PET-OMat-S (machine-learned potential) predicts that δ-TiH2 ((110) biaxial strain, ε = -1.5%) has an energy relative to the unstrained cell of 0.673 meV/atom and a mean in-plane stress, positive in tension of -1.046 GPa.

LDA gives ordered Si0.5Sn0.5 (Pmma) (ε_[010] = -1%, uniaxial) an energy relative to the unstrained cell of 0.848 meV/atom and a uniaxial stress, positive in tension of -1.029 GPa.